First-principles data

BEEF-vdW on rescaled rev-vdW-DF2 geometries predicts that one F atom replacing one Si atom 4.4 Å under the Si-terminated (112) face of MoSi2 in its tetragonal form (remark: the same calculation in rev-vdW-DF2 missed its lab check on pure metals) has a substitution energy (F taken from gaseous HF minus ½ H2, Si returned to solid Si) of 3.55 eV.